α-Ga2O3 (space group R-3c), P on O's site, charge -1, no free-carrier scattering, 1e20 defects/cm³, averaged over directions by PBEsol (partly with r²SCAN force constants) + T-matrix and Boltzmann transport (remark: the same calculation in r2SCAN missed its lab check on dopants that give free carriers; the defect's scattering is probably a little low) => phonon thermal conductivity at 200 K 18.3 W/(m K), phonon thermal conductivity at 400 K 9.21 W/(m K), phonon thermal conductivity at 600 K 6.35 W/(m K)